{"formula": "adsorbate-free W(100)", "case": "one impact of a neutral 15 eV He atom, normally incident, aimed 1.65 Å from one top-layer W atom and 1.80 Å from another, substrate temperature 0 K, depths relative to the highest substrate atom, negative above it", "xc": "r2SCAN molecular dynamics", "remark": "one trajectory, not a mean", "kinetic energy of the projectile (at 0.5 fs) [eV]": 14.93, "kinetic energy of the projectile (at 2.9 fs) [eV]": 14.74, "kinetic energy of the projectile (at 5.4 fs) [eV]": 14.28, "kinetic energy of the projectile (at 7.9 fs) [eV]": 13.24, "kinetic energy of the projectile (at 10.5 fs) [eV]": 11.08, "kinetic energy of the projectile (at 13.5 fs) [eV]": 7.41}
{"formula": "nitrogen outdiffusion at the molybdenum (110) surface", "case": "1.8 N atoms/nm², from the lowest-energy site at a depth of 2.15–4.3 Å to the lowest-energy site within 2.15 Å below the surface", "xc": "RPBE + harmonic transition-state theory on rescaled rev-vdW-DF2 geometries and vibrations", "log10 of the rate constant in s⁻¹ (200 °C)": 1.7, "log10 of the rate constant in s⁻¹ (300 °C)": 3.6, "log10 of the rate constant in s⁻¹ (400 °C)": 5.0}
{"formula": "reaction Co(Me-amd)2* + O* → Co(CH3NC(CH3)NCH2)(Me-amd)* + OH* on Co(0001)", "case": "Me-amd: N,N'-dimethylacetamidinate", "xc": "harmonic transition-state theory on optB88-vdW//rev-vdW-DF2", "remark": "the same calculation in rev-vdW-DF2 missed its lab check on barriers", "log10 of the forward rate constant in s⁻¹ (200 °C, per site at unit coverages)": 2.6, "log10 of the forward rate constant in s⁻¹ (300 °C, per site at unit coverages)": 4.5, "log10 of the forward rate constant in s⁻¹ (400 °C, per site at unit coverages)": 5.9, "log10 of the backward rate constant in s⁻¹ (300 °C, per site at unit coverages)": 7.2}
{"formula": "TiN (titanium(III) nitride)", "sg": "Fm-3m", "case": "square-microfaceted, densely packed step (type A) on the (111) surface, terminated by N atoms,, vicinal (113), terrace width = 4.3 Å, step height = 1 layer, unreconstructed, minimum-energy edge termination (PBEsol, midpoint μ), CN_min = 3 (N), N deficit vs bulk + terraces = 0.33 atoms/period", "xc": "PBEsol", "remark": "such dipoles came out smaller than the few measured ones", "step dipole moment per period (positive if it lowers the work function) [D]": 0.980}
{"formula": "aqueous conversion of [In(C6H4O2)(H2O)4]⁺ (octahedral, singlet, ligand bound by 2 phenolic O) to [In(C6H5O2)(OH)(H2O)3]⁺ (octahedral, singlet, ligand bound by 1 phenolic O and 1 phenolic OH, protonated at coordinated phenolic O)", "case": "balanced by liquid water; ligand, in any protonation state: catecholate", "xc": "ωB97M-V/SMD//B3LYP-D4 with no outer waters", "remark": "not checked against measurements", "standard Gibbs energy change at 25 °C [kJ/mol]": 19.6}
{"formula": "FeSi-type ruthenium monosilicide", "case": "Ta interstitial defect, μi = μi(pure element) for every species", "xc": "r2SCAN with HSE06 band edges", "remark": "an unsure finite-size correction; not converged with the cell's size; a lower state may be missing; the guest may have taken a host atom's site; not checked against measurements", "formation energy with Fermi level in mid gap [eV]": 5.54, "most stable charge with Fermi level in mid gap [e]": 3}
{"formula": "Ba-doped tetragonal (P42/nmc) HfO2 with Ba on 3.12% of cation sites and compensating vacancies on 1.56% of O sites", "case": "film constrained in plane to the (001) net of the polar phase, biaxially strained by +1%, own lowest-energy orientation, alloy modeled by one Hf31BaO63 SQS", "xc": "LDA", "remark": "the same calculation in r2SCAN+rVV10 missed its lab check; the tetragonal cell is distorted, and is tetragonal only on average", "mean static permittivity (at fixed strain)": 32.2, "static permittivity normal to the film (at fixed strain, with its fourfold axis in the film's plane)": 34.4, "lowest principal static permittivity (at fixed strain)": 24.8, "middle principal static permittivity (at fixed strain)": 32.2, "highest principal static permittivity (at fixed strain)": 39.6}
{"formula": "Mo-decorated (0001) Σ7 twist GB in HCP Ru", "case": "substitutional (Ru replaced), solute loading 0.75 atoms per nm²", "xc": "r2SCAN + Landauer transport", "remark": "this method missed its lab check on pure metals' clean boundaries; may not be converged", "specific resistance added to the clean boundary's [fΩ m²]": 0.010, "specific resistance [fΩ m²]": 0.637, "mean electron reflection probability [%]": 51.8, "Landauer conductance per area [×10¹⁵ S/m²]": 0.8130}
{"formula": "thermal ALD of CoAl on Al/Co-terminated CoAl(110) from Co(acac)2, then Al(CH3CH(CH2)CH3)3", "case": "doses: 10 Pa for 2 s then 100 Pa for 10 s, with 5 s purges, acac: acetylacetonate", "xc": "a mean-field microkinetic model on r2SCAN+rVV10//rev-vdW-DF2 (worse than guessing on published processes)", "remark": "this model missed its lab check; the model has no sink for the precursor's carbon, so any that stays limits growth; the precursor may be bound too weakly, as this method favours another spin; the slab's lower magnetic state isn't used; no growth of CoAl, with solid Al2O3 favoured; that may be false, as this functional puts deposition too far uphill", "net Al growth per cycle (300 °C) [atoms/nm²]": 0.00, "net Co growth per cycle (300 °C) [atoms/nm²]": 0.00}
{"formula": "non-crystalline In–Ga–Zn oxide with [In]:[Ga]:[Zn] = 4:2:3", "case": "O atom (bonded to 2 In and 2 Ga; 2.92 Å from the defect) at interstitial H (charge -1; as a hydroxyl; nearest metals Ga at 2.3 Å, Zn at 2.5 Å, Zn at 2.5 Å, Zn at 2.5 Å and Ga at 2.6 Å)", "xc": "r2SCAN", "remark": "such values missed their lab check; a learned potential made the glass; it may ionize in a larger cell; metals trap two of the electrons, and in HSE06 such forms are almost never as stable as charge +1; the sign means little, as η is near 1", "quadrupole coupling C_Q of ¹⁷O [MHz]": 2.39, "field-gradient asymmetry η": 1}
{"formula": "HfZrO4 (hafnium zirconate)", "sg": "Pc", "case": "In interstitial migration, an ordered alloy, path: the lowest for long-range travel along one line, charge +1", "xc": "HSE06", "remark": "a rival form or path lies close; not checked against measurements", "lowest principal value of the saddle's elastic dipole less the ground state's orientation average (positive if it expands the crystal) [eV]": 1.0, "middle principal value of the saddle's elastic dipole less the ground state's orientation average (positive if it expands the crystal) [eV]": 1.8, "highest principal value of the saddle's elastic dipole less the ground state's orientation average (positive if it expands the crystal) [eV]": 16.3}
{"formula": "the gas-phase protolysis Hf(N(CH3)2)4 + HCl → Hf(N(CH3)2)3Cl + HN(CH3)2", "xc": "ωB97X-D3(BJ)", "Hf-Cl distance (new bond in the first product) [Å]": 2.41, "Hf-Cl Mayer bond order (new bond in the first product)": 1.01, "Hirshfeld charge on the Hf in the first product [e]": 0.65, "H-N distance (new bond in the second product) [Å]": 1.01, "H-N Mayer bond order (new bond in the second product)": 0.98}
{"formula": "alpha-gallium sesquioxide", "case": "C dopant on an O site, charge state +4, off-site C (interstitial–vacancy-like), free-carrier scattering neglected, defect concentration 1×10²⁰ cm⁻³, 300 K, RTA", "xc": "HSE06 (partly with r2SCAN force constants) + T-matrix and Boltzmann transport", "remark": "the same calculation in r2SCAN missed its lab check on dopants that give free carriers; the defect's scattering is probably a little low", "phonon frequency (below which 50% of the heat is carried) [THz]": 2.2, "phonon mean free path (below which 50% of the heat is carried) [nm]": 36}
{"formula": "surface decomposition of SiHCl3* to SiHCl2* + Cl* on the Si termination of NiSi2(111)", "xc": "r2SCAN+rVV10//rev-vdW-DF2", "remark": "not checked against measurements", "reaction energy (each species adsorbed separately) [eV]": -1.03}
{"formula": "Sn:Hf0.5Zr0.5O2, tetragonal P42/nmc, 6.25% cation-site substitution with 1.56% O-site vacancies that are not charge-compensated", "case": "cell and ions relaxed to zero stress, single Hf15Zr15Sn2O63 SQS cell", "xc": "r2SCAN+rVV10", "mean Born effective charge of Sn [e]": 3.80, "mean Born effective charge of Hf [e]": 5.30, "mean Born effective charge of Zr [e]": 5.39, "mean Born effective charge of O [e]": -2.67}
{"formula": "an isolated pair of neutral Fe and Ir atoms", "case": "lowest electronic state found, positive if the Ir end is positive", "xc": "scalar-relativistic r2SCAN", "dipole moment (1.3 Å apart) [D]": 0.05, "dipole moment (1.4 Å apart) [D]": 0.11, "dipole moment (1.5 Å apart) [D]": 0.06, "dipole moment (1.6 Å apart) [D]": -0.41, "dipole moment (1.8 Å apart) [D]": -1.37, "dipole moment (2 Å apart) [D]": -2.01}
{"formula": "shorted capacitor of wurtzite Al0.67Sc0.33N (0001) on Pt(111) and under Al(111)", "case": "8 cation planes thick, ordered alloy with zigzag chains of the rarer cation, fcc Pt and fcc Al strained to fit the film, abrupt single-domain model, polarized toward the top interface, planes counted from the interface that the polarization points away from", "xc": "r2SCAN+rVV10", "remark": "not checked against measurements", "mean cation Bader charge in cation plane 1 [e]": 2.23, "mean cation Bader charge in cation plane 2 [e]": 2.23, "mean cation Bader charge in cation plane 3 [e]": 2.23, "mean cation Bader charge in cation plane 4 [e]": 2.23, "mean cation Bader charge in cation plane 5 [e]": 2.23, "mean cation Bader charge in cation plane 6 [e]": 2.23}
{"formula": "diffusion of the W vacancy along the coincidence interface of tetragonal WSi2(110) with Ti-terminated TiN(111)", "case": "4:9 lattice match, 0.2° rotation, strains of 1.2% and 0.4% in TiN", "xc": "RPBE", "remark": "the same calculation in r2SCAN missed its lab check; an idealized interface", "segregation energy from the same defect in bulk WSi2 (negative if bound) [eV]": -1.57}
{"formula": "the aqueous half-reaction [WO(OH)2(H2O)3]²⁺ + e⁻ ⇌ [WO(OH)2(H2O)3]⁺", "xc": "ωB97M-V/SMD//B3LYP-D4 with no outer waters and a literature proton hydration energy", "remark": "this method missed its lab check; the method's mean absolute error on like measurements is 0.49 V", "standard reduction potential vs SHE [V]": 0.64}
{"formula": "reaction Cu(hfac)2* → Cu(CF3C(O)CC(CF3)O)(hfac)* + H* on Al-terminated θ-CuAl2(001) precovered with 15.9 Al per nm²", "case": "1.83 nm² cell, hfac: hexafluoroacetylacetonate", "xc": "RPBE//rev-vdW-DF2", "remark": "it may split as it lands; only an estimate, as no saddle converged", "activation barrier from the adsorbed reactant [eV]": 2.40}
{"formula": "Ir3La2Ge5", "sg": "Ibam", "case": "relaxed using the r2SCAN functional, c the shortest axis and b the longest", "xc": "LAK + Boltzmann transport with a constant mean free path", "remark": "not checked against measurements", "transverse orbital magnetoresistance Δρ/ρ (averaged over three axes, with field times mean free path at 100 T nm) [%]": 5.5, "transverse orbital magnetoresistance Δρ/ρ (averaged over three axes, with field times mean free path at 1000 T nm) [%]": 100, "longitudinal orbital magnetoresistance Δρ/ρ (averaged over three axes, with field times mean free path at 100 T nm) [%]": 2.3, "longitudinal orbital magnetoresistance Δρ/ρ (averaged over three axes, with field times mean free path at 1000 T nm) [%]": 28}
{"formula": "loss of one H atom from adsorbed C2H4 to the Co/Si-terminated CoSi2(110) surface, leaving CH2CH* and H*", "xc": "harmonic transition-state theory on rev-vdW-DF2", "remark": "this method missed its lab check on barriers", "log10 of the forward rate constant in s⁻¹ (200 °C)": 2.6, "log10 of the forward rate constant in s⁻¹ (300 °C)": 4.4, "log10 of the forward rate constant in s⁻¹ (400 °C)": 5.7, "log10 of the backward rate constant in s⁻¹ (300 °C, per site at unit coverages)": 6.1, "log10 of the reaction probability per collision from the gas (300 °C)": -0.8}
{"formula": "HBr adsorbed on hydroxylated monoclinic ZrO2(-111), with 4.5 bridging OH per nm²", "case": "coverage 0.75 per nm², intact", "xc": "ωB97M-V//r2SCAN+rVV10", "remark": "not checked against measurements; at best metastable, as a reacted form is lower in r2SCAN+rVV10", "adsorption energy (negative if bound) [eV]": -0.46}
{"formula": "hydroxylated wurtzite ZnO(0001) with 5.6×10¹⁴ cm⁻² bridging OH groups", "case": "reaction OH* + CF3COOH → O2CCF3* + H2O (surface group's replacement), 1.08 nm² surface cell", "xc": "rev-vdW-DF2//r2SCAN+rVV10", "remark": "not checked against measurements; the polar slab has an unscreened field", "reaction energy (from the separated reactants to the separated products, at the best site found) [eV]": -1.23}